First-principles data

At the RPBE level, S at the Σ5 (001) twist grain boundary in fcc Ir (1.35 solute atoms per nm²) (remark: the same calculation in r2SCAN missed its lab check) shows a lowest segregation energy E_seg,min with respect to the most stable solute site in bulk Ir (negative if bound) of -1.54 eV.